Calculated properties

Within r2SCAN, MoMg₃N₄ (Pmn2₁) (at 600 K) is found to have a 3rd-order/2nd-order force ratio in percent for thermal displacements with classical statistics of 21, a 100 × τ_4ph⁻¹/τ_total⁻¹ for heat-carrying modes of 6 and an off-diagonal contribution to lattice thermal conductivity in percent of 3. Within r²SCAN + SOC, hole-type charge carriers in La₂BaSe₄ (I4̄2d) is found to have a Seebeck coefficient (1e+18 cm⁻³ doping, 300 K) of 531 μV/K, a Seebeck coefficient (1e+19 cm⁻³ doping, 300 K) of 340 μV/K, a Seebeck coefficient (1e+20 cm⁻³ doping, 300 K) of 191 μV/K and a Seebeck coefficient (1e+21 cm⁻³ doping, 300 K) of 86 μV/K. Within PBEsol, Fe8Ir (I4/mmm) is found to have an electron-phonon resistivity at 300 K of 11.0 μΩ-cm. ZnBi₂B₂O₇ (Pba2) was studied in r2SCAN, where its distance between the nearest boron and oxygen atoms equals 1.35 Å, its distance between the nearest zinc and oxygen atoms equals 1.93 Å and its distance between the nearest bismuth and oxygen atoms equals 2.15 Å. Within r2SCAN, half-Heusler SnRhNb is found to have a position of the strongest Raman peak of 187 cm-1, an area % of the strongest Raman peak of 83, a Raman efficiency of the strongest peak of 18000 ×10⁻⁹ per cm per sr, a Raman scattering efficiency integrated over the whole spectrum of 22000 ×10⁻⁹ per cm per sr and a mean ε∞ of 21.77. Within r2SCAN, Ba₃CoC₃N₃ (P6₃/m) is found to have a frequency of the most intense IR-active phonon of 1686 cm-1, an IIR of the strongest band of 8852 km/mol, a total infrared intensity of 11961 km/mol and a highest infrared-active longitudinal optical mode frequency of 1735 cm-1. jeremejevite (Al₆B₅O₁₅F₃) (at 600 K) was studied in r2SCAN, where its upper cut-off frequency enclosing 50% of the integrated spectral thermal conductivity κ(ω) equals 100 cm-1 and its upper cut-off frequency enclosing 90% of the integrated spectral thermal conductivity κ(ω) equals 299 cm-1. Bi₂SrO₆ (P6₃/mcm) was studied in r²SCAN + SOC, where its intrinsic Seebeck coefficient at 900 K with DOS scattering equals -927 μV/K. AlBa₃Sb₃ (Cmce) was studied in r²SCAN + SOC (remark: The undoped crystal's own electrons and holes change the coefficient by 10 μV/K or more up to 10¹⁸ per cm³ at 600 K and up to 10¹⁹ at 900 K, and the second set's often at heavier doping and lower temperature too. Those values hang on the gap, and on giving electrons and holes the same relaxation time. r2SCAN usually makes a gap too narrow. HSE06 gives these bands a gap of 0.80 eV), where its 300 K intrinsic carrier concentration equals 9.4e+13 cm^-3, its 600 K intrinsic carrier concentration equals 1.5e+17 cm^-3 and its 900 K intrinsic carrier concentration equals 2.6e+18 cm^-3. Electrons in BaSnS2 (P21/c) was studied in r²SCAN + SOC, where its max. power factor/τ (Seebeck magnitude ≥ 100 μV/K, T = 300 K) equals 10 ×10¹⁰ W/(m K² s). Within r2SCAN, CdMgS₂ (Pna2₁) (at 300 K) is found to have an upper cut-off frequency enclosing 50% of the integrated spectral thermal conductivity κ(ω) of 32 cm-1 and an upper cut-off frequency enclosing 90% of the integrated spectral thermal conductivity κ(ω) of 79 cm-1. CaCrTiP₃O₁₂ (R3c) was studied in r²SCAN+U and HSE06 (remark: signs depend on the cell's orientation), where its piezoelectric stress coefficient e15 equals -0.10 C m⁻², its piezoelectric stress coefficient e22 equals 0.01 C m⁻², its piezoelectric stress coefficient e31 equals -0.17 C m⁻² and its piezoelectric stress coefficient e33 equals -0.07 C m⁻².